Simulation summary

## CdZn5S6 (space group P3m1, No. 156), neutral zinc vacancy (V(Zn)) (site 2 of 5), 36-atom cell
GGA-PBEsol results
remark: doubtful: the moment doesn't fit the electron count, so bands are partly filled on this k-mesh
total magnetic moment per cell: 0.761 Bohr magnetons
maximum site-projected spin moment: 0.067 Bohr magnetons